Computed values

1. Si(111) covered by 1 ML H (one per top Si atom), etch step (*Si)3SiH + Cl2(g) → (*Si)3SiCl + HCl(g) (Cl2 replacing H), 1.15 nm² cell: r2SCAN+rVV10 zero-point correction to the activation barrier from the adsorbed state -0.05 eV, ZPE correction to ETS (referenced to separated reactants) -0.04 eV, ZPE correction to the adsorption energy before reaction 0.01 eV, difference in zero-point vibrational energy between the separated products and the separated reactants -0.02 eV